DFT results

GdRh4B4 in No. 137, (211) surface plane / DFT-r2SCAN / surface energy γ 1.9 J/m^2